Computed values

| Crystal | Space group | Case | Theory | Remark | Electron affinity [eV] | measured |
|---|---|---|---|---|---|---|
| Pb2SO | - | sheet | DFT (PBE) | - | 2.92 | - |
| zinc-blende SiGe | F-43m | (110) surface, 11.9 Å film, hydrogen-capped | DFT (PBEsol) | - | 3.55 | - |
| cubic SrF2(111) slab | Fm-3m | 13.3 Å slab | DFT (PBE) | - | 1.24 | - |
| 2H beta-GaSe | - | two-dimensional crystal, 4 monolayers | HSE06@PBE | - | 3.74 | GaSe (phase not stated): electron affinity 3.35 eV |
| RbAlO2 | Pna21 | (010) surface, 8.0 Å film | DFT (PBEsol) | - | 1.85 | - |
| wurtzite AlSb | P63mc | (11-20) surface, 13.0 Å film | PBEsol+D3(BJ) | - | 3.98 | AlSb (F-43m): electron affinity 3.64 eV |
| Sb2Se2Te | R-3m | sheet, 2 layers | HSE06 hybrid DFT | doubtful: the k-points may have missed a band edge, or a crossing of bands | 4.64 | - |
| BiSbSeTe2 | R3m | sheet, 1 layer | PBE+D3(BJ) | doubtful | 4.32 | - |